Calculated properties

* Co2GaNb2Sb (R3m, rhombohedral): GLLB-SC calculated E_g (GLLB-SC) 1.21 eV